DFT results

Crystal & Space group & Theory & Result \\
\hline
Na$_{3}$Rh$_{3}$PuS$_{8}$ & #166 & r2SCAN shifted to the HSE06 gap & long-wavelength refractive index 2.85; electronic dielectric constant 8.14; 589 nm refractive index 3.33; optical anisotropy Δn in the long-wavelength limit 0.437; Δn at 589 nm 0.681; E$_{onset}$ (direct absorption, α = 1/μm) 2.14 eV \\
Sc$_{4}$Mg$_{3}$Al & #123 & r2SCAN & formation enthalpy -0.15 eV atom⁻¹ \\
KNa2Ag3Cl6 & C2/m & r2SCAN+rVV10 & modulus of the sodium nuclear quadrupole coupling e²Qq/h 0.239 MHz; max. NQR freq. (Na) 0.123 MHz \\
NbPtGa & #194 & r2SCAN & elastic stiffness C11 344 GPa; elastic stiffness C12 160 GPa; elastic stiffness C13 146 GPa; elastic stiffness C33 265 GPa; elastic stiffness C44 47.9 GPa \\